GGA-PBEsol predicts that ZnLaSn intermetallic [P4/nmm, No. 129] (on the lattice of MgLaSn) has a ρ(300 K) of 109.3 μΩ-cm. In the lab, unstrained AlP (cubic, F-43m) shows a = 5.451 Å and a density of 2.4 g/cm³ (300 K). r²SCAN gives B3 AlP (+1.5% biaxial strain in the (111) plane) a cell parameter a of 5.520 Å, a volumetric mass density of 2.289 g/cm3, an average nearest-neighbor distance of 2.374 Å, a distance from aluminum to the closest atom in its first coordination shell of 2.374 Å, a distance from aluminum to the furthest atom in its first coordination sphere of 2.396 Å and an out-of-plane strain normal to (111) of -0.745 %.